Ag$_{2}$CuSe$_{4}$Sn (I$\bar{4}$2m) by r²SCAN+D3(BJ) → volume 24.9 Å³/atom
Cd$_{5}$MgTe$_{6}$ (Cm) by MACE-MPA-0 (machine-learned potential) → volume 36.5 Å³/atom
cesium diuranate (C2/m), neutral oxygen-site vacancy (V$_{\mathrm{O}}$) (4-fold site), supercell of 33 atoms by PBEsol → net spin moment of the cell 2 μB
Hf$_{2}$MnN$_{12}$Nb$_{2}$Ti$_{7}$ (Cm), two solute atoms near each other by PET-OMat-S (machine-learned potential) → interaction energy of the pair (negative for attraction) 0.077 eV